DFT results

| Compound | System | Functional | Remark | Result |
|---|---|---|---|---|
| Te-I | B_Te | DD-RSH-CAM | this charge state isn't settled | r_min(B–Te), charge state q = -1 2.13 Å; displacement of B from the lattice site in charge state -1 1.15 Å; r_min(B–Te), charge state q = -3 2.26 Å; displacement of B from the lattice site in charge state -3 1.10 Å |
| alpha-As₂Te₃ | B_As, Wyckoff position 4i, 6-fold coordinated by Te, average bond length 2.88 Å | HSE06 | this charge state isn't settled | r_min(B–Te), charge state q = 0 2.24 Å; displacement of B from the lattice site in charge state 0 1.09 Å |